First-principles data

[DFT (PBE)] monoclinic YSc5N6(100) (C2/m), 6.9 Å slab: mean nearest-neighbor separation = 2.264 Å, film thickness measured between the outermost atomic centers = 4.637 Å, shortest interatomic distance d_min = 2.244 Å